Computed values

Within DFT (r2SCAN), orthorhombic Hf2MnIr (Cmcm) is found to have a formation energy of -0.6 eV/atom.
Within the Bethe-Salpeter equation (on r2SCAN's bands), BeCN2 (I-42d) is found to have a binding energy of the lowest singlet exciton by the Bethe-Salpeter equation of 1.254 eV, a height of the first bright exciton above the lowest singlet of 322 meV, a total oscillator strength of the first bright exciton of 0.70 per nm³, a best-polarised oscillator strength of the first bright exciton of 2.1 per nm³ and a height of the lowest singlet exciton above the lowest triplet of 679.7 meV.
monoclinic NaGeB3 (Cm) was studied in DFT (r2SCAN), where its volume equals 12 Å³/atom.
Within r2SCAN+rVV10, trigonal Hf3B4Bi3 (P-3m1) is found to have a net magnetic moment of 0.0 μB/atom.